First-principles data

When scandium at the zirconium position complexed with tantalum at the zirconium position in monoclinic ZrO2 (No. 14) (charge -1, spin 1/2, about C1 symmetry, nucleus: Zr with 7 O at 2.06 to 2.26 Å, 3.47 Å from the atom with the most spin) is calculated with PBEsol on HSE06 geometries (remark: not checked against measurements), the quadrupole coupling eQVzz/h of ⁹¹Zr is -22.8 MHz.
When scandium at the hafnium position complexed with a hydrogen interstitial in HfZrO4 (No. 7) (polar orthorhombic phase, Hf and Zr in alternate (001) planes, charge -1, spin 1/2, about C1 symmetry, nucleus: Zr with 7 O at 2.04 to 2.29 Å, 3.55 Å from the atom with the most spin) is calculated with DD-PBE0 on HSE06 geometries (remark: not checked against measurements; this charge is never the stable one), the quadrupole coupling eQVzz/h of ⁹¹Zr is 20.7 MHz.